Calculated properties

tetragonal AlNaH4
functional: HSE
formation energy from the elements: -0.2 eV/atom
experimental value: formation enthalpy -27 kcal/mol (298 K)

Cu2ZrIn (space group Fm-3m)
functional: linear response in PBEsol
electron-phonon mass enhancement parameter λ: 0.30

rhombohedral SnKH3 (space group R3m)
functional: r²SCAN+rVV10
crystallographic density D_x: 2.54 g cm⁻³
energy relative to the most stable decomposition products: 99 meV/atom
cohesive energy per atom: 2.35 eV/atom

orthorhombic KRbSe (space group Pnma)
functional: r²SCAN+rVV10
net spin moment: 0.0 μ_B/atom

hexagonal Ru3Th7 (space group P6_3mc)
functional: r²SCAN
formation energy from the elements: -0.4 eV/atom
experimental value: formation enthalpy -505.4 kJ/mol (hexagonal, 298 K)

LiCaBO3 (space group P63/m)
functional: r²SCAN
crystallographic density D_x: 2.57 g cm⁻³
energy relative to the most stable decomposition products: 33 meV/atom
cohesive energy per atom: 5.90 eV/atom

YBe4Al4P8 (space group P-3m1)
functional: r²SCAN
crystallographic density D_x: 2.61 g cm⁻³
energy relative to the most stable decomposition products: 69 meV/atom
cohesive energy per atom: 4.22 eV/atom
total DOS at the Fermi energy: 0.15 per eV per atom

orthorhombic CrB4 (space group Pnnm)
functional: r²SCAN
width of the energy window where the principal components of Re ε differ in sign: 0.00 eV
C*: 6
lightness index L*: 72
redness (a*): 3
CIELAB b*: -5
minimum plasma frequency over polarization directions: 1.28 eV

theta-Ga2Cu (space group P4/mmm)
functional: anisotropic Eliashberg theory in PBEsol
superconducting critical temperature T_c (anisotropic Migdal–Eliashberg): 0.1 K

anti-Ruddlesden–Popper Ca4As2O
functional: r²SCAN
formation energy from the elements: -2.0 eV/atom

tetragonal Ag2Y (space group I4/mmm)
functional: r²SCAN+rVV10
net spin moment: 0.0 μ_B/atom

orthorhombic AlPtSi (space group Pnma)
functional: GGA-PBE
formation energy from the elements: -0.7 eV/atom